Simulation summary

Q: What does HSE06 give for Ba2AuSb2 [C2/m]?
A: The calculated electronic band gap is 0.0 eV.

Q: What does HSE06 give for ScOI [C2/m]?
A: The calculated electronic band gap is 3.1 eV.

Task: estimate the HSE06 result for MnMgP [P4/nmm].
Answer: calculated electronic band gap 0.0 eV

Q: What does HSE06 give for rhombohedral TlAgFe₂Cl₈ [R3̄, rhombohedral]?
A: The calculated electronic band gap is 2.9 eV.

Task: estimate the HSE06 result for YbCsS$_2$ [R-3m].
Answer: calculated electronic band gap 2.3 eV

Q: What does r²SCAN give for NpLi$_5$O$_6$ [C2/m]?
A: The calculated electronic band gap is 1.2 eV.

Task: estimate the HSE06 result for Zn$_3$CuSe$_4$ [P-43m].
Answer: calculated electronic band gap 0.0 eV

Task: estimate the r²SCAN result for Rb$_3$ScO$_6$H$_6$ [R-3c].
Answer: calculated electronic band gap 4.4 eV

Task: estimate the HSE06 result for Cr$_4$Mn$_3$SrO$_{12}$ [Im-3].
Answer: calculated electronic band gap 0.0 eV

Task: estimate the HSE06 result for AuCeBaSe$_3$ [Cmcm].
Answer: calculated electronic band gap 2.1 eV

Q: What does HSE06 give for Cs2LiAsO4 [Cmc21]?
A: The calculated electronic band gap is 5.8 eV.

Task: estimate the HSE06 result for Cd$_3$As$_2$O$_8$ [P-1].
Answer: calculated electronic band gap 3.3 eV

Q: What does HSE06 give for NiBaC$_2$ [Amm2]?
A: The calculated electronic band gap is 0.9 eV.

Task: estimate the HSE06 result for UNa$_2$RbCl$_6$ [R3].
Answer: calculated electronic band gap 3.2 eV

Q: What does HSE06 give for pyrochlore Hg$_2$Sb$_2$O$_7$?
A: The calculated electronic band gap is 1.5 eV.

Task: estimate the HSE06 result for YPmLi$_2$S$_4$ [P2/m] (remark: 4f levels left out).
Answer: calculated electronic band gap 2.7 eV

Task: estimate the HSE06 result for TiMnN$_2$ [I4$_1$/amd].
Answer: calculated electronic band gap 0.0 eV

Task: estimate the HSE06 result for UAc$_3$Ce$_2$N$_6$ [C2/m].
Answer: calculated electronic band gap 0.0 eV

Q: What does HSE06 give for SrRb$_6$Cl$_8$ [Fm-3m]?
A: The calculated electronic band gap is 6.5 eV.

Task: estimate the HSE06 result for BaCmCl$_5$ [C2/c].
Answer: calculated electronic band gap 5.4 eV

Q: What does r²SCAN give for Ag$_3$FrF$_6$ [P1]?
A: The calculated electronic band gap is 0.5 eV.

Q: What does HSE06 give for Cs$_2$SeF$_6$ [P-3m1]?
A: The calculated electronic band gap is 5.5 eV.

Task: estimate the r²SCAN result for Ra3CdNb2O9 [P-3m1].
Answer: calculated electronic band gap 3.5 eV

Q: What does HSE06 give for C$_{12}$H$_{18}$Cd$_3$N$_{12}$O$_2$S$_4$ [P-1]?
A: The calculated electronic band gap is 4.7 eV.